| Compound | System | Theory | Remark | Thermochemical threshold energy at 0 K [eV] |
|---|---|---|---|---|
| gas-phase dissociative electron attachment e⁻ + InH2(NMe3) → InH(NMe3)⁻ (as loosely held pieces) + H | - | PBE0-D3(BJ)//ωB97X-D3(BJ) | not checked against measurements | 1.63 |
| gas-phase dissociative electron attachment e⁻ + Ru(cod)(CO) → Ru(CO)⁻ + cod | cod: 1,5-cyclooctadiene | PBE0-D3(BJ)//ωB97X-D3(BJ) | not checked against measurements | 1.69 |